Simulation summary

Within r2SCAN on HSE06 geometries, a vanadium atom occupying a Sn lattice site in rutile SnO2 (charge 0, spin 1/2, about D2h symmetry) is found to have a total net spin on oxygen atoms of -0.04 electrons, a total net spin on tin atoms of 0.04 electrons and a total net spin on vanadium atoms of 1.01 electrons.